DFT results

1. MoNb [#129]: DFT (PBEsol) cell volume per atom 16.3 Å3/atom
2. Al<sub>2</sub>As<sub>3</sub>In [#31]: PET-OMat-S (machine-learned potential) cell volume per atom 25.4 Å3/atom
3. GaRu<sub>2</sub>Sc<sub>3</sub> [#123]: hybrid DFT (HSE06) cell volume per atom 17.1 Å3/atom
4. F<sub>6</sub>Pb<sub>2</sub>Sr [#71]: hybrid DFT (HSE06) cell volume per atom 17.2 Å3/atom